compound	symmetry	theory	result
Sc2Mg2IrIn6	P4/mmm	DFT (r2SCAN)	states at Fermi level with spin-orbit coupling 0.33 per eV per atom
CaPtAu	No. 74	DFT (r2SCAN)	states at Fermi level with spin-orbit coupling 0.28 per eV per atom
BaCaPt	No. 129	DFT (r2SCAN)	states at Fermi level with spin-orbit coupling 0.39 per eV per atom
BaIrZn$_{2}$Ga	No. 123	DFT (r2SCAN)	states at Fermi level with spin-orbit coupling 0.26 per eV per atom
Nb$_{3}$Co$_{3}$Ir$_{2}$	No. 47	DFT (r2SCAN)	states at Fermi level with spin-orbit coupling 0.68 per eV per atom; cohesive energy with spin-orbit coupling 5.98 eV/atom
CrPd$_{9}$Au$_{2}$	No. 123	DFT (r2SCAN)	states at Fermi level with spin-orbit coupling 1.29 per eV per atom
Mg6Pt5Ga	Immm	DFT (r2SCAN)	states at Fermi level with spin-orbit coupling 0.27 per eV per atom
Au$_{3}$TiTe$_{4}$	No. 215	r2SCAN+rVV10	states at Fermi level with spin-orbit coupling 0.57 per eV per atom
Sn$_{3}$Ge	No. 115	DFT (r2SCAN)	states at Fermi level with spin-orbit coupling 0.05 per eV per atom
Pu$_{2}$Ni$_{17}$	No. 194	DFT (r2SCAN)	states at Fermi level with spin-orbit coupling 1.30 per eV per atom
YPt$_{2}$Cu$_{3}$	No. 191	DFT (r2SCAN)	states at Fermi level with spin-orbit coupling 0.27 per eV per atom; cohesive energy with spin-orbit coupling 4.92 eV/atom
Hf$_{3}$Fe$_{2}$Rh	No. 123	DFT (r2SCAN)	states at Fermi level with spin-orbit coupling 0.45 per eV per atom; cohesive energy with spin-orbit coupling 5.85 eV/atom